crystal	method	remark	total dielectric constant (electronic + ionic)
amorphous La61Ti39 oxide	r2SCAN meta-GGA	a learned potential made the glass	25.3